Simulation summary

formula; symmetry; system; method; remark; result
Mn3RhN; P-4m2; Al substituting for Rh, 1 in 8; r²SCAN; -; energy of substitution 0.60 eV
monoclinic MoPdSe4; P2_1/c; -; AM05; doubtful: it includes the strain energy of another functional's geometry; E_f -0.29 eV per atom
rhombohedral InAlAsSb; R3m; neutral In vacancy defect (Vac_In) (next to 1 As and 3 Sb), pure-element reservoirs, 32-atom supercell; SevenNet-0 (machine-learned potential); -; formation energy E_f 0.68 eV
Mg3PdIn; -; (001)-oriented film, approximately 9 Å thick, indexed in the ordered unit cell, with Sn on the outermost In sites; GGA-PBEsol; -; "average nearest-neighbor distance ⟨d_NN⟩ 2.713 Å; thickness excluding van der Waals radii 6.759 Å; shortest interatomic distance between a substituted site and the remainder of the film 2.783 Å"
monoclinic WO3; P2_1/c; W-site Ga (Ga_W) (site 1 of 2), 1 in every 8 substituted; GGA-PBEsol; -; "a-axis lattice constant 7.621 Å; b 7.658 Å; lattice parameter c 10.77 Å; doped-site bond distance d_avg, averaged over the 6 nearest neighbours 1.947 Å; per-atom volume change ΔV/V_0 1.322 %"
tetragonal Al2GeTe(1 1 0) slab; I-42d; film 10.5 angstroms in thickness; HSE; -; ionization potential (IP) 5.18 eV
tetragonal HfRuPdGa; I-4m2; -; GGA-PBEsol; -; bulk modulus B 197 GPa
BaAuNiSn2; -; (100)-oriented film, approximately 9 Å thick, indexed in the ordered unit cell, with In on the outermost Sn sites; HSE12s; -; WF 3.54 eV